Computed values

W (110), t$_{film}$ = 8.9 Å by LDA+SOC → electron work function 5.1 eV [measured: work function 5.1 eV (single crystal, (110) face, photoemission)]
Y$_{2}$Ru$_{2}$O$_{7}$ pyrochlore, v$_{O}^{×}$ center (next to 4 Y), calculated in a cell of 44 atoms by DFT (LDA) (remark: doubtful) → total spin magnetic moment of the cell 1.024 Bohr magnetons, largest local magnetic moment (spin contribution) 0.191 Bohr magnetons
Br4 Cs1 K3 (#229) by DFT (r2SCAN) (remark: doubtful: it includes the strain energy of another functional's geometry) → excess enthalpy over a mechanical mixture of Pm-3m KBr and Pm-3m CsBr 27.40 meV per atom
In4CN3 (Pm-3m), neutral N-on-C antisite, 32-atom cell by DFT (PBEsol) → average outward relaxation of the first-neighbor shell around the defect -0.002 Å, maximum atomic displacement in the host lattice 0.024 Å
altaite (PbTe), (110) face, t$_{film}$ = 13.6 Å by revPBE → IP 4.7 eV [measured: PbTe (Fm-3m): ionisation energy 5 eV (photoemission threshold)]
InGa2SbBi2 (P3m1), Si substituting for Ga (next to 4 Bi), 1 in 8 by DFT (r2SCAN) → a-axis length 4.553 Å, c 11.14 Å, average distance from the dopant site to its 4 nearest neighbors 2.754 Å, change in cell volume per atom 0.577 %
ScMnAu4 (C2/m), (010) surface, 5.4 Å film by DFT (PBE) → mean NN distance 2.771 Å, film thickness (nucleus to nucleus) 3.542 Å, separation of the closest pair of atoms 2.733 Å
Ca1 Lu1 Na3 Se4 (#215), Na$_{Ca}^{×}$ center, 36-atom cell, μ$_{i}$ = μ$_{i}$(pure element) by PW91 (remark: doubtful: it includes the strain energy of another functional's geometry) → defect formation enthalpy ΔH$_{f}$ 2.0 eV
Al6 Nb1 Ta1 (#12), Sn$_{Al}$ center (next to 8 Al, 3 Nb and 1 Ta), 1 out of 18 by DFT (PBE) (remark: doubtful: it includes the strain energy of another functional's geometry) → substitution energy E$_{sub}$ 1.2 eV
Co1 In2 Ni1 (#123) by PET-OMat-S (machine-learned potential) → incompressibility 115 GPa
β-Ga$_{2}$O$_{3}$ (100) (#12), t$_{film}$ = 6.1 Å by RPBE (remark: doubtful: it includes the strain energy of another functional's geometry) → surface energy γ 0.4 J m⁻²
ZrTiVN3 (P3m1), (11-20) surface, 6.1 Å film by DFT (PBEsol) → surface energy γ 2.6 J m⁻²